Computed values

1. GaAlN2 (space group Cm): HSE06@PBE theoretical band gap 4.3 eV
2. Cu2STe (space group P4mm), two-dimensional crystal, 3 layers: PBE+D3(BJ) theoretical band gap 0.0 eV